Calculations on monoclinic cesium neptunium vanadium oxide (CsNpV₂O₈) (space group C2/m) with r2SCAN shifted to the HSE06 gap yield a refractive index at 589 nm for light polarized along b of 1.95, a refractive index at 589 nm approximately along c* of 1.95 and a refractive index n at 5° from [100] (λ = 589 nm) of 2.01.

With r2SCAN, we obtain for monoclinic SrP₂O₆ (space group P2₁/c) an average Bader volume per Sr atom of 17.2 Å³, an average Bader volume per P atom of 2.9 Å³ and an average Bader volume per O atom of 16.6 Å³.

Calculations on rhombohedral CdZnSeS (space group R3m) with r2SCAN yield an incompressibility of 60 GPa.

Calculations on C16H11CdIN2O (space group P-1) with r2SCAN+rVV10 yield an atomic volume of 11.5 Å³/atom.

Calculations on orthorhombic BaNiSn intermetallic (space group Pnma) with r2SCAN yield an ε′(633 nm) of 1.1 and a dielectric loss factor ε″ at 633 nm wavelength of 9.8.

With r2SCAN, we obtain for monoclinic CrAu₈Zn₂ intermetallic (space group C2/m) a N(E_F) including spin-orbit coupling of 0.32 per eV per atom.

Calculations on tetragonal Y₅Pd₄In intermetallic (space group P4/mmm) with r2SCAN yield a number of 4d electrons per yttrium atom in filled states of 2.0, an occupied Y 4d band center relative to the Fermi level of -2.34 eV, a number of 4d electrons per palladium atom in filled states of 9.3, an occupied Pd 4d band center relative to the Fermi level of -3.41 eV, a number of 5s electrons per indium atom in filled states of 1.2 and an occupied In 5s band center relative to the Fermi level of -5.72 eV.

With r2SCAN, we obtain for tetragonal YCrIn₅ intermetallic (space group P4/mmm) a ħω_p of 5.14 eV, an RMS Fermi velocity of 8.13 ×10⁵ m/s, a ρ_0 × λ of 16.1 ×10⁻¹⁶ Ω m², a smallest principal plasma frequency of 5.00 eV, a plasma frequency along the direction where it is highest of 5.39 eV and a ρλ along the most favorable axis of 15.0 ×10⁻¹⁶ Ω m².

With r2SCAN, we obtain for tetragonal lanthanum rhodium tin phosphide (LaRh₂SnP) (space group P4/nmm) an elastic constant C11 of 192 GPa, an elastic constant C12 of 97.4 GPa, an elastic constant C13 of 130 GPa, an elastic constant C33 of 185 GPa, an elastic constant C44 of 67.7 GPa and an elastic constant C66 of 66.5 GPa.

Calculations on trigonal Co₂Cu intermetallic (space group P3̄m1) with r2SCAN yield an interband ε_2 at 0.5 eV of 32, an interband ε_2 at 0.75 eV of 24, an interband ε_2 at 1 eV of 34, an interband ε_2 at 1.25 eV of 35, an interband ε_2 at 1.5 eV of 30 and an interband ε_2 at 2 eV of 18.

With r2SCAN+rVV10, we obtain for orthorhombic C₁₂H₂₄Si₃ (space group Fdd2) a B/G of 2.17, a longitudinal acoustic velocity of 3.66 km s⁻¹, a transverse elastic wave velocity v_t of 1.96 km s⁻¹, a mean sound velocity v_m of 2.18 km s⁻¹, a Θ_D of 299 K and a minimal lattice thermal conductivity (k_min) of 0.89 W/mK.

With r2SCAN+rVV10, we obtain for tetragonal Ca₅Sb₃F (space group I4/mcm) an atomic volume of 27.4 Å³/atom.